HfZrO4 (Pc), La on Zr's site next to Sc on Hf's site, polar orthorhombic phase, Hf and Zr in alternate (001) planes, charge -1, spin 1/2, about C1 symmetry, nucleus: O with 1 O at 2.09 Å, 1 Sc at 2.09 Å, 1 Zr at 2.09 Å and 1 La at 2.31 Å, with the most spin; DD-PBE0 on HSE06 geometries (remark: this charge is never the stable one); isotropic ¹⁷O hyperfine coupling a: -57.1 MHz; axial ¹⁷O hyperfine coupling b (A∥ = a + 2b): -87.0 MHz; quadrupole coupling eQVzz/h of ¹⁷O: -9.14 MHz; net spin on the atom (in its Voronoi cell): 0.534 electrons
TaN (P-6m2), Na migration by the vacancy mechanism, on Ta's site, paired with a vacancy of Ta, rich limits set by the pure elements or spontaneous vacancies, ignoring other compounds; RPBE on r2SCAN geometries (remark: the same calculation in r2SCAN missed its lab check; a structure wasn't relaxed in its final electronic state; diffusion in real samples may be far faster); activation energy of diffusion with equilibrium vacancies (Ta-rich): 5.29 eV; activation energy of diffusion with equilibrium vacancies (N-rich): 3.40 eV
slab of Ge(111) whose top-layer atoms are each capped with one H, etch step (*Ge)SiH3 + HCl(g) → *GeH + SiH3Cl(g) (HCl breaking the last Si-Ge back bond), 1.25 nm² cell; RPBE//r2SCAN+rVV10 (remark: r2SCAN+rVV10 missed its lab check on barriers); activation barrier (from the adsorbed state): 1.52 eV; transition-state energy (relative to the separated reactants): 1.57 eV; reverse barrier (from the adsorbed products): 2.02 eV; overall barrier (largest rise from any state to a later one, desorption included): 1.57 eV
superlattice built from repeated rutile TiO₂/SnO₂ (101) bilayers, 1 and 3 cation planes in turn, stress-free; r2SCAN+rVV10 (remark: not checked against measurements); energy relative to 0.25 rutile TiO2 + 0.75 rutile SnO2: 63.7 meV per formula unit
wurtzite AlN (P6₃mc), Pd-on-Al substitution (PdAl), charge 0, spin 3/2, about C3v symmetry, nucleus: Pd with 4 N at 2.08 to 2.10 Å, part of the defect and with the most spin; DD-PBE0 on HSE06 geometries (remark: transition-metal guests' couplings missed their lab check; the orbital term is left out, and may be large); axial ¹⁰⁵Pd hyperfine coupling b (A∥ = a + 2b): 1.47 MHz
gas-phase abstraction Ru(Me-amd)2(CO)2 + CH3 → Ru(CH3NC(CH3)NCH2)(Me-amd)(CO)2 + CH4, Me-amd: N,N'-dimethylacetamidinate; transition-state theory with Eckart tunneling on ωB97M-V//ωB97X-D3(BJ) (remark: not checked against measurements); log10 of the rate constant in cm³ molecule⁻¹ s⁻¹ (100 °C, high-pressure limit): -17.5; log10 of the rate constant in cm³ molecule⁻¹ s⁻¹ (200 °C, high-pressure limit): -16.7; log10 of the rate constant in cm³ molecule⁻¹ s⁻¹ (300 °C, high-pressure limit): -16.1; log10 of the rate constant in cm³ molecule⁻¹ s⁻¹ (400 °C, high-pressure limit): -15.6
WC (P-6m2), WC-type structure, in shear on (10-10) along [0001], other stresses relaxed; r2SCAN meta-GGA; strain normal to the plane (at 15.1% shear strain): 2.0 %; strain normal to the plane (at 17.5% shear strain): 2.7 %
adsorbate-free W (110) facet, surface W atom (bonded to 10 W, and to C of the adsorbate; level with the adsorbate-free surface's top heavy atom) beside the adsorbed product of the step Et* → CH2=CH2* + H* (earlier: Et is adsorbed alone), coverage 0.88 per nm²; RPBE ΔSCF on r2SCAN+rVV10 geometries (remark: its lab check passed, but had no case like this; the product may have lower forms); core-level W 4f7/2 binding energy (from the Fermi level, calibrated to one measured line): 31.28 eV; core-level W 4f7/2 binding-energy shift (relative to the substrate's own line): -0.12 eV
corundum (Al₂O₃), Ru-on-Al substitution (RuAl), charge -2, spin 1/2, about C1 symmetry, nucleus: O with 3 Al at 1.75 to 1.90 Å and 1 Ru at 2.30 Å, 2.3 Å from the atom with the most spin; r2SCAN on HSE06 geometries (remark: this charge is never the stable one; in a test radical the isotropic part was over 25% off the all-electron value); isotropic ¹⁷O hyperfine coupling a: -108 MHz; axial ¹⁷O hyperfine coupling b (A∥ = a + 2b): -13.8 MHz
the reaction IrCp(CO)2* → IrCp(CO)* + CO* on Ir(111) precovered with 7.4 O per nm², 1.61 nm² cell; r2SCAN+rVV10//rev-vdW-DF2 (remark: the same calculation in rev-vdW-DF2 missed its lab check on clean surfaces' barriers; it binds differently on the clean surface); energy of the transition state less that on the clean surface, both relative to the gas: 0.93 eV
reaction HfH(NH2)CpCl2* → HfHCpCl2* + NH2* on Hf/N-terminated HfN(100); optB88-vdW//rev-vdW-DF2 (remark: this method puts whole depositions too far uphill); reaction energy (each species adsorbed separately): 0.21 eV
Si₂=O• centre in place of the Si₂=N• dangling bond near the interface of Si₂N₂O on Si(001), 4.6 Å into the amorphous Si2N2O from interface 1; r2SCAN meta-GGA (remark: one site in one model; shallow levels aren't counted); stable charge across the gap of Si: 0.00 e
3C-SiC (F-43m), vacancy-H pair (V_{C}–Hᵢ), 3C polytype, charge +1, Cs but nearly C2v symmetry; RPBE at r2SCAN's lattice; bond length H-Si (the shortest at the defect, 90-site cell, one k-point): 1.619 Å
free-standing (100) slab of polar orthorhombic (Pca21) HfO₂ with 6 cation layers, polar axis c, 1×2 cell, bare, doped with 2 In for Hf and 1 O vacancy per 51 Å² cell, dopants in the middle layers; r2SCAN+rVV10 (remark: not checked against measurements; the doped film is only metastable); mean effective coordination number of In: 5.6; mean bond length of In: 2.147 Å; mean Bader charge of In: 1.96 e; shortest distance from In to In: 3.63 Å; shortest distance from In to O vacancy: 2.18 Å; mean change in the bond vectors far from the dopants: 0.13 Å
amorphous In-Zn mixed oxide with a molar In-to-Zn ratio of 1:2, Zn atom (neighbours O at 1.92, 1.92 and 1.94 Å; nearest metal Zn at 2.86 Å; 2.52 Å from the defect) at an O vacancy (charge +2; the missing O was bonded to 1 In and 3 Zn; nearest metals Zn at 2.0 Å, Zn at 2.1 Å, Zn at 2.5 Å, In at 2.8 Å and In at 2.9 Å); LAK ΔSCF on r2SCAN geometries (remark: not checked against measurements; a learned potential made the glass; includes a lasting rearrangement of the glass; without the cell's charged background, about 0.2 eV higher per unit of positive charge); core-level Zn 2p binding-energy shift (relative to its element's mean in the defect-free film): 0.85 eV
reaction Ru(cod)(CO)3(g) + 9/16 chd(g) → Ru(s) + 0.9062 cod(g) + 15/16 C6H6(g) + 3/2 CO2(g), chd: 1,3-cyclohexadiene, cod: 1,5-cyclooctadiene; RPBE//rev-vdW-DF2 (remark: this method missed its lab check, putting depositions too far uphill); electronic reaction energy: -1.52 eV; reaction free energy with each gas at 1 bar (200 °C): -2.61 eV; reaction free energy with each gas at 1 bar (300 °C): -2.83 eV; reaction free energy with each gas at 1 bar (400 °C): -3.04 eV
monoclinic HfO₂ (P2₁/c), Mg-Ti pair (MgHf–TiHf), net spin 0 μB at charge 0 and 1 μB at charge -1, in a metastable form at charge -1; DD-r2SCAN (remark: one charge is never the lowest (negative U); from an extrapolated curve; such barriers missed their lab check, and real ones can be far lower); classical capture barrier from the configuration-coordinate curves (electron capture at charge 0): 0.42 eV
bilayer ZnCl₂ on HfS₂ (CdI₂-type, parallel, AbC BcA), sites lettered from the bottom, anions in capitals, strained to a common lattice; DFT-LDA (remark: not checked against measurements); energy relative to AbC AbC stacking: 12.64 meV per unit cell; interlayer spacing between the facing atomic planes: 2.994 Å; electrostatic potential step (vacuum above minus below): 60.5 mV; interlayer shear mode of rigid layers: 13.1 cm-1; interlayer breathing mode of rigid layers: 34.1 cm-1
fcc Ni, migration of the Ga_{Ni}–V_{Ni} pair, path: the lowest for long-range travel; RPBE (remark: this method missed its lab check); migration volume (positive if pressure raises the barrier): 1.9 Å³; slope of the migration barrier with tensile biaxial strain in the (111) plane: -30 meV/%; slope of the migration barrier with tensile strain under uniaxial stress along [100] (minimum over orientations): -77 meV/%; slope of the migration barrier with tensile strain under uniaxial stress along [100] (maximum over orientations): 35 meV/%
elementary step BH₃* → BH₂* + H* on Br-covered Mo(321) with 7.2 preadsorbed Br atoms per nm², 1.11 nm² cell; harmonic transition-state theory on rev-vdW-DF2 (remark: this method missed its lab check on clean surfaces' barriers); log10 of the forward rate constant in s⁻¹ (200 °C): 13.0; log10 of the forward rate constant in s⁻¹ (300 °C): 13.1; log10 of the forward rate constant in s⁻¹ (400 °C): 13.1; log10 of the backward rate constant in s⁻¹ (300 °C, per site at unit coverages): 8.1
tetragonal SrTiO₃ (I4/mcm), W-on-Ti substitution (WTi), net spin 0 μB at charge +2 and 1 μB at charge +1; HSE06 + one-dimensional multiphonon theory (remark: depends on the cell's size; may include a distortion of the host itself; other routes probably dominate; such values missed their lab check badly, and real capture can be far faster); direct multiphonon capture cross-section at 300 K (electron capture at charge +2): 8.5e-16 cm²; direct multiphonon capture cross-section at 150 K (electron capture at charge +2): 2.4e-16 cm²; direct multiphonon capture cross-section at 450 K (electron capture at charge +2): 1.8e-15 cm²; direct multiphonon capture coefficient at 300 K (electron capture at charge +2): 9.8e-09 cm³/s; activation energy of the capture cross-section near 300 K (electron capture at charge +2): 0.05 eV
isolated Al(ads) at step B (triangular microfacet) of Ag(111); transition-state theory on PBEsol with r2SCAN+rVV10's prefactor (remark: the same calculation in r2SCAN+rVV10 missed its lab check on barriers; the adatom is metastable, as it's lower once it enters or rearranges the surface; only a scale, as the barrier is under 3 kT); rate per path of hopping on the terrace (25 °C): 3.6e+11 s⁻¹; rate per path of hopping on the terrace (100 °C): 5.4e+11 s⁻¹; rate per path of hopping on the terrace (250 °C): 8.4e+11 s⁻¹; rate per path of hopping on the terrace (400 °C): 1.1e+12 s⁻¹
gaseous GeMe(OMe)3, name: trimethoxy(methyl)germane; G0W0@ωB97X-D3(BJ)//ωB97X-D3(BJ); binding energy of occupied level 7 (counted from the highest, with levels of like energy grouped): 14.6 eV; binding energy of occupied level 8 (counted from the highest, with levels of like energy grouped): 14.7 eV; binding energy of occupied level 9 (counted from the highest, with levels of like energy grouped): 15.1 eV; binding energy of occupied level 10 (counted from the highest, with levels of like energy grouped): 15.2 eV; binding energy of occupied level 11 (counted from the highest, with levels of like energy grouped): 15.6 eV; binding energy of occupied level 12 (counted from the highest, with levels of like energy grouped): 16.2 eV
Ru substituting for Cu at the (112)[1-10] symmetric tilt grain boundary in θ-CuAl2, 1.21 solute atoms per nm²; r2SCAN meta-GGA (remark: not checked against measurements; may include another fault beside the boundary; a lower structure may exist); segregation energy from the same sort of site in bulk CuAl2 (negative if bound) (most stable site): -0.90 eV